Simulation summary

r²SCAN+rVV10 gives Bi4Tl7Cs3 (Immm) a calculated band gap Eg of 0.00 eV.
Boltzmann equation in r²SCAN, with Zn's mass set to 24.3 predicts that VZn2N3 (Cmc21) (temperature: 300, mass of: Zn, mass: 24.3) has a directionally averaged κL at room temperature from the r2SCAN phonon BTE with one element's mass altered of 47.09 W/m·K, a r2SCAN Boltzmann-transport lattice thermal conductivity κl along the best-conducting direction at room temperature after mass substitution on one element of 47.92 W/m·K, a lattice thermal conductivity along the least conductive direction at room temperature (BTE, r2SCAN, one element's atomic mass modified) of 45.67 W/m·K, a κL,max/κL,min at room temperature (r²SCAN, BTE, mass of one element modified) of 1.05, an orientationally averaged lattice thermal conductivity κl at room temperature with monoisotopic elements and mass substitution on one species (Peierls–Boltzmann equation, r2SCAN) of 47.86 W/m·K and an average phonon linewidth-to-frequency ratio at room temperature from the r2SCAN Boltzmann transport equation with the mass of one element modified of 0.91 %.